{"formula": "CH3CH2CH2* → CH3CH2CH* + H* over the clean Al-terminated D023-ZrAl3(110) surface", "xc": "rev-vdW-DF2", "C-H bond length in the transition state (breaking bond) [Å]": 1.65, "imaginary frequency of the transition state (magnitude, rigid slab) [cm⁻¹]": 1229, "net Bader charge of the adsorbate at the transition state [e]": -1.43, "ΔZPE‡ (forward) [eV]": -0.16}